Computed values

| crystal | case | theory | result |
|---|---|---|---|
| gaseous W(tBu)F5 | name: (tert-butyl)pentafluorotungsten | ωB97X-D3(BJ) | widest F–W–F angle 165 deg |
| GaSb | calculated under the RTA at a temperature of 300 K | r2SCAN + Boltzmann transport (3- and 4-phonon and isotope scattering) | phonon mean free path (MFP) at which cumulative κ reaches 10% of the total 35 nm; phonon mean free path (MFP) at which cumulative κ reaches 50% of the total 570 nm; phonon mean free path (MFP) at which cumulative κ reaches 90% of the total 3100 nm |